DFT results

PBE predicts that SiSn (P6₃mc) (remark: doubtful: it includes the strain energy of another functional's geometry) has a total energy with respect to the Pmma structure of -254.6 meV per atom.
PW91 gives LaHfNO₂ (Imma) (remark: doubtful: it includes the strain energy of another functional's geometry) a total energy with respect to the Pmma structure of -65.34 meV per atom.
TPSS predicts that AuCd (P6̄m2) (remark: doubtful: it includes the strain energy of another functional's geometry) has a total energy with respect to the Pmma structure of 71.30 meV per atom.